Simulation summary

compound, case, theory, remark, result
gaseous WO2Br, name: bromodioxotungsten, binary-encounter-Bethe (BEB) theory on Hartree-Fock orbitals with an ωB97M-V threshold, not checked against measurements; Hartree-Fock's electronic state may differ from DFT's, peak total electron-impact ionisation cross-section 9.77 Å²; electron energy at the ionization cross section maximum 82 eV
bare Mo(110) slab, "reaction Mo(CO)6 → Mo(CO)5* + CO* at a full inhibitor layer of butylphosphonic acid (bound by BuPO3H2 → PC4H10O3* + ½ H2; 5.9 per nm²), surface cell area 1.54 nm²", optB88-vdW//r2SCAN+rVV10, "not checked against measurements; a surface atom is drawn up, over an unknown barrier; from a constrained structure, not a true saddle; its electronic state is in doubt; the inhibitors move aside, over an unknown barrier", Ea from the adsorbed state 7.50 eV
"near-interface regular Al–O bond, a-Al2O3 on a-InGaZn4O7", "1.3 Å into the amorphous Al2O3 from interface 2, total charge 0, reaction: among the atoms of Al-O + HF, a step that breaks Ga-O, In-O, Zn-F, Zn-O, O-Al, O-H, Al-O and Al-O and forms In-O, Zn-O, O-Al, O-H, O-Al, Al-O, Al-F and Al-F", RPBE + transition-state theory with a kT/h prefactor, "one path at one site in one model; a more direct path may be much lower; more than one step, with one saddle converged; not checked against measurements", "order of magnitude, log10(k/s⁻¹), of the forward rate with zero-point vibrational energy correction at 125 °C -6.5; order of magnitude, log10(k/s⁻¹), of the forward rate with zero-point vibrational energy correction at 400 °C 1.7; base-10 logarithm of the reverse rate constant (s⁻¹) including zero-point energy at 125 °C -5.2; base-10 logarithm of the reverse rate constant (s⁻¹) including zero-point energy at 400 °C 2.4"
gas-phase reaction RuCp2 + Si(NH2)4 → Ru(NHSi(NH2)3)Cp + CpH, second reactant: a molecular model of an amino group; surface modeled: silicon nitride, PBE0-D3(BJ)//ωB97X-D3(BJ), "not checked against measurements; the saddle lies below the separated products; another of the model's groups binds in the highest saddle, which may lie too low", singlet TS enthalpy relative to isolated reactants (T = 298 K) 177.4 kJ mol⁻¹